SrHgO2 (R-3m)
functional: r2SCAN's harmonic phonons
zero-point shift of the gap at a fixed lattice, with r2SCAN's phonons: -316 meV
shift of the gap at 300 K at a fixed lattice, with r2SCAN's phonons: -502 meV

kesterite AZTS
functional: r2SCAN's harmonic phonons
zero-point shift of the gap at a fixed lattice, with r2SCAN's phonons: -65 meV
shift of the gap at 300 K at a fixed lattice, with r2SCAN's phonons: -66 meV

CaPbSe₂ (R3̄m, #166)
functional: r2SCAN's harmonic phonons
zero-point shift of the gap at a fixed lattice, with r2SCAN's phonons: -69 meV
shift of the gap at 300 K at a fixed lattice, with r2SCAN's phonons: -138 meV